{"compound": "Cu3Ni3Pt2", "space_group": "Fmmm", "method": "hybrid DFT (HSE06)", "net spin moment [Bohr magnetons per atom]": 0.43}